| Compound | Symmetry | Case | Theory | Remark | Result |
|---|---|---|---|---|---|
| disodium ditungstate | No. 4 | - | Meep, on r2SCAN with the gap of HSE06 | - | extinction ratio of the wire grid at 193 nm 29.3 dB; pass-axis transmittance of the wire grid at 193 nm 27 % |
| NaSrCaGeN3 | No. 12 | gap: HSE06, wavelength: 193, period: 100, width: 30, height: 150 | Meep, on r2SCAN with the gap of HSE06 | - | extinction ratio of the wire grid at 193 nm 62.6 dB; pass-axis transmittance of the wire grid at 193 nm 28 % |
| Cu3WO6 | Pa-3 | gap: HSE06, wavelength: 193, period: 100, width: 30, height: 150 | Meep, on r2SCAN+U with the gap of HSE06 | - | extinction ratio of the wire grid at 193 nm 33.8 dB; pass-axis transmittance of the wire grid at 193 nm 27 % |
| Li2SnSe2Cl2 | No. 164 | - | Meep, on r2SCAN with the gap of HSE06 | - | extinction ratio of the wire grid at 193 nm 25.7 dB; pass-axis transmittance of the wire grid at 193 nm 28 % |
| PbSe3 | No. 11 | - | Meep, on r2SCAN+rVV10 with the gap of HSE06 | - | extinction ratio of the wire grid at 193 nm 13.3 dB; pass-axis transmittance of the wire grid at 193 nm 26 % |
| Ni3As | No. 82 | - | Meep, on r2SCAN | - | extinction ratio of the wire grid at 193 nm 24.9 dB; pass-axis transmittance of the wire grid at 193 nm 28 % |
| Sn17Te7S24Cl20 | No. 1 | gap: HSE06, wavelength: 193, period: 100, width: 30, height: 150 | Meep, on r2SCAN+rVV10 with the gap of HSE06 | - | extinction ratio of the wire grid at 193 nm 35.3 dB; pass-axis transmittance of the wire grid at 193 nm 27 % |
| As2O2S | No. 1 | - | Meep, on r2SCAN+rVV10 with the gap of HSE06 | - | extinction ratio of the wire grid at 193 nm 40.6 dB; pass-axis transmittance of the wire grid at 193 nm 26 % |
| CsHTe | No. 87 | - | Meep, on r2SCAN+rVV10 with the gap of HSE06 | - | extinction ratio of the wire grid at 193 nm 19.3 dB; pass-axis transmittance of the wire grid at 193 nm 31 % |
| Hg2ZnTe3 | I-4m2 | gap: HSE06, wavelength: 193, period: 100, width: 30, height: 150 | Meep, on r2SCAN with the gap of HSE06 | - | extinction ratio of the wire grid at 193 nm 24.2 dB; pass-axis transmittance of the wire grid at 193 nm 29 % |
| NiIrO3 | No. 148 | - | Meep, on r2SCAN | - | extinction ratio of the wire grid at 193 nm 24.2 dB; pass-axis transmittance of the wire grid at 193 nm 33 % |
| Sb3AsO6 | No. 7 | - | Meep, on r2SCAN+rVV10 with the gap of HSE06 | - | extinction ratio of the wire grid at 193 nm 38.8 dB; pass-axis transmittance of the wire grid at 193 nm 25 % |
| NaBi2NbO6 | Pa-3 | gap: HSE06, wavelength: 193, period: 100, width: 30, height: 150 | Meep, on r2SCAN+U with the gap of HSE06 | - | extinction ratio of the wire grid at 193 nm 43.7 dB; pass-axis transmittance of the wire grid at 193 nm 27 % |
| YIrH6 | No. 166 | gap: G0W0, wavelength: 193, period: 100, width: 30, height: 150 | Meep, on r2SCAN with the gap of G0W0@r2SCAN | - | extinction ratio of the wire grid at 193 nm 33.3 dB; pass-axis transmittance of the wire grid at 193 nm 25 % |
| CaDy3Ni6P6O2 | No. 99 | - | Meep, on r2SCAN | - | extinction ratio of the wire grid at 193 nm 38.8 dB; pass-axis transmittance of the wire grid at 193 nm 27 % |
| lithium gallium disulfide | No. 122 | gap: HSE06, wavelength: 193, period: 100, width: 30, height: 150 | an index that was given by hand | with an index that was given by hand | extinction ratio of the wire grid at 193 nm 59.5 dB; pass-axis transmittance of the wire grid at 193 nm 28 %; Re(ñ) of the film at 193 nm 2.21; imaginary part of the film's refractive index at 193 nm 1.18 |